Calculated properties

Crystal	Symmetry	Case	Method	Remark	Result
NiAu2In	No. 139	(100) face, film 4.0 angstroms in thickness	r²SCAN	-	nearest-neighbor distance averaged over all atoms 2.600 Å; distance between the top and bottom atomic planes of the slab 3.431 Å; shortest interatomic distance d_min 2.591 Å
Al4TeS3	No. 221	-	PET-OMat-S (machine-learned potential)	doubtful: the cell and its end members may not have kept one structure	mixing enthalpy with respect to Fm-3m AlTe and Fm-3m AlS 91.44 meV atom⁻¹
Sc2Cu2Sn	No. 127	(100) face, film 10.6 angstroms in thickness	r²SCAN	-	workfunction 3.5 eV
HgZnO2	No. 166	-	r2SCAN+D3(BJ)	-	V/N 13 Å3/atom
Ta3B2As	P63/mmc	-	r²SCAN	-	a-axis lattice constant 3.348 Å; unit cell dimension c 17.12 Å
Na2CdSiSe4	No. 121	(100) face, film 11.2 angstroms in thickness	PET-MAD-S 1.6 (machine-learned potential)	-	specific surface energy 0.2 J/m²
Ti5NbAl6	No. 71	(001) face, film 5.9 angstroms in thickness	r2SCAN+SOC	-	workfunction 4.1 eV
FeCo5Al6	Cmmm	(010) surface, 12.0 Å film	LDA	-	workfunction 5.1 eV
Ti2PdCu2Zn2	R-3m	-	HSE06	-	computed band gap 0.0 eV
Ca2Ir2Al3	No. 12	(100) face, film 9.4 angstroms in thickness	N12	-	workfunction 3.1 eV
TlTaF6	No. 148	Pb-for-Tl substitution (Pb_Tl), 1 of 4 replaced	LDA	-	total spin moment per cell 0.975 μ_B; maximum atom-resolved spin moment 0.192 μ_B
MgAg2In	No. 225	(110) face, film 7.0 angstroms in thickness	r²SCAN	-	DOS within ~0.2 eV of EF 0.321 states/eV per atom